First-principles data

When the complex formed by Na replacing Cd and a H interstitial defect in zinc-blende CdTe (defect charge of 0) is calculated with r²SCAN (remark: such values missed their lab check, which had only other elements), the ΔE_B(Te 3d) relative to the perfect crystal (initial state, mean of 3 atoms 2.8 Å from the defect centre) is -0.45 eV, the initial-state ΔBE(Te 3d) vs. defect-free crystal (single atom at r = 3.3 Å from defect center) is 0.62 eV, the ΔE_B(Cd 3d) relative to the perfect crystal (initial state, mean of 3 atoms 4.5 Å from the defect centre) is 0.01 eV, the ΔE_B(Cd 3d) relative to the perfect crystal (initial state, mean of 2 atoms 4.7 Å from the defect centre) is -0.10 eV, the ΔE_B(Cd 3d) relative to the perfect crystal (initial state, mean of 3 atoms 4.9 Å from the defect centre) is 0.12 eV and the ΔE_B(Te 3d) relative to the perfect crystal (initial state, mean of 3 atoms 5.1 Å from the defect centre) is 0.00 eV.